Calculated properties

A Zn atom (bonded to 4 O; 3.52 Å from the defect) at interstitial H (charge -1; as H on metal; nearest metals Zn at 1.9 Å, In at 1.9 Å, Ga at 2.6 Å, In at 2.8 Å and Zn at 2.8 Å) in amorphous 1:3:2 indium-gallium-zinc oxide was studied in r2SCAN meta-GGA (remark: not checked against measurements; a learned potential made the glass; usually not the lowest form at this charge; includes a lasting rearrangement of the glass; without the cell's charged background, about 0.2 eV higher per unit of positive charge; with the core hole its sign may differ), where its initial-state zinc 1s core-electron binding energy minus its mean value in the film without defects equals 0.01 eV and its initial-state zinc 1s core-electron binding energy minus that of the same atom without the defect equals 0.11 eV.
Si3Ge in the P-4m2 structure with 12.5% As occupancy of the Ge sublattice (1.5×10²¹ cm⁻³) (neutral dopants arranged periodically in an ordered alloy, fixed undoped r2SCAN cell, without spin-orbit interaction) was studied in LAK on r2SCAN geometries (remark: the same calculation in HSE06 missed its lab check; the sampled k-points may miss some valleys), where its Fermi level with the valence band maximum set to zero equals 1.382 eV, its conduction-electron optical mass m_opt equals 0.474 m_0 and its unscreened free-carrier plasma energy equals 2.09 eV.